With hybrid DFT (HSE06), we obtain for sulfur on the oxygen site paired with titanium on the hafnium site (S(O)–Ti(Hf)) in baddeleyite-type HfO₂ (charge -2, spin 1, on the O site with 3 Hf at a mean 2.08 Å, about C1 symmetry, nucleus: O with 3 Hf at 2.10 to 2.15 Å and 1 Ti at 2.22 Å, 2.22 Å from the atom with the most spin) a smallest-magnitude principal value of the ¹⁷O hyperfine tensor of 0.81 MHz, a ¹⁷O HFC principal value Aii (second largest in magnitude) of -1.08 MHz, a ¹⁷O A-tensor eigenvalue of largest magnitude of 3.37 MHz and a core spin-polarisation contribution to A_iso(¹⁷O) of 0.73 MHz.
With hybrid DFT (HSE06), we obtain for technetium on the tin site (Tc(Sn)) in cassiterite (SnO₂) (charge 0, spin 3/2, about D2h symmetry, nucleus: Tc with 6 O at 2.02 to 2.03 Å, part of the defect and with the most spin) (remark: transition-metal guests' couplings missed their lab check; the orbital term is left out, and may be large) a smallest-magnitude principal value of the ⁹⁹Tc hyperfine tensor of -323 MHz, a ⁹⁹Tc hyperfine A-tensor eigenvalue with the middle absolute value of -331 MHz, a ⁹⁹Tc hyperfine A-tensor eigenvalue with the largest absolute value of -345 MHz and a core spin-polarization term in the contact hyperfine coupling of technetium-99 of -80.1 MHz.
With LAK on r2SCAN geometries, we obtain for an In atom (with a share of the trapped electrons; neighbours O at 2.08, 2.17 and 2.26 Å; nearest metal Ga at 2.64 Å; 1.57 Å from the defect) at an O vacancy with one H 2.2 Å away (charge -1; as H on metal; the missing O was bonded to 1 In, 1 Ga and 1 Zn; the metals nearest to the vacant site are In at 1.6 Å, Ga at 1.7 Å, Zn at 2.5 Å, Zn at 2.7 Å and Ga at 3.7 Å) in InGaZnO₄ in the amorphous phase (remark: such values missed their lab check, which had only other elements; a learned potential made the glass; metals trap two of the electrons, and in HSE06 such forms are almost never as stable as charge +1) a nuclear quadrupole interaction constant C_Q(¹¹⁵In) of 364 MHz and an EFG tensor asymmetry of 0.77.
With BEEF-vdW on rescaled rev-vdW-DF2 geometries, we obtain for Mo in place of one Ti atom 2.8 Å below the Si/Ti-terminated C54-TiSi2(131) surface (axes a < b < c) (remark: the same calculation in rev-vdW-DF2 missed its lab check on pure metals) a formation energy of substitutional Mo on the Ti site (referenced to the elemental solids) of 0.18 eV and an E_segr from a like site at 4.6 Å depth to this site (negative if exothermic) of 0.05 eV.
With r2SCAN molecular dynamics, we obtain for the recoil ejection of AlCl from the surface of initially clean Al(111) surface with Cl at a coverage of 1.2 × 10¹⁴ cm⁻² (kick along the outward normal to the group fragment of 1 Al and 1 Cl as a whole, which has 6 Al-Al bonds to the surface and whose Al lies 2.18 Å below the highest atom, 0.83 nm² cell at 0 K, one trajectory after a recoil of 2.819 eV) a magnetic moment within the fragment of 1 Al and 1 Cl's atomic spheres (at 17.19 fs) of 0.00 μB, a magnetic moment within the fragment of 1 Al and 1 Cl's atomic spheres (at 35.85 fs) of 0.00 μB, a magnetic moment within the fragment of 1 Al and 1 Cl's atomic spheres (at 57.03 fs) of 0.00 μB, a magnetic moment within the fragment of 1 Al and 1 Cl's atomic spheres (at 80.34 fs) of 0.00 μB, a magnetic moment within the fragment of 1 Al and 1 Cl's atomic spheres (at 115.4 fs) of 0.00 μB and a magnetic moment within the fragment of 1 Al and 1 Cl's atomic spheres (at 162.15 fs) of 0.00 μB.
With DFT (r2SCAN), we obtain for magnesium on the silicon site (Mg(Si)) in tetragonal HfSiO₄ in I4₁/amd (remark: this charge state isn't settled) a Bader charge of the Mg atom in charge state +3 of 1.75 e, a Bader charge of the Mg atom in charge state +2 of 1.75 e, a Bader charge of the Mg atom in charge state +1 of 1.74 e and a Bader charge of the Mg atom in charge state -2 of 1.73 e.
With HSE06-D3(BJ)//r2SCAN+rVV10, we obtain for the etch step *ZnF + *O + HF(g) + H2O(g) → *ZnF-F + *O-H + H2O(g), where F is shared with Zn and Zn (HF splitting its H-F bond over ZnF and O, with H2O as the proton's relay) on fluorinated wz-ZnO(0001), 5.6 bridging F/nm² (initial-state bond distances from one O at the site to Zn: 1.94, 2.01, 2.04 and 2.05 Å, surface cell of 1.08 nm²) (remark: not checked against measurements; a barrierless path may exist; a higher saddle may lie on the way; the barrier may be largely the molecule's release from another site; the polar slab has an unscreened field; the saddle covers only a later part of the step; the saddle covers only part of the step) a backward barrier from the surface-bound products of 0.69 eV.
With DFT (r2SCAN), we obtain for O at a vacancy of Ir near Ir on Al's site in cubic IrAl in Pm-3m (remark: not checked against measurements; may not be converged with the cell's size) a formation energy relative to that of interstitial O next to a vacancy of Al of -0.55 eV.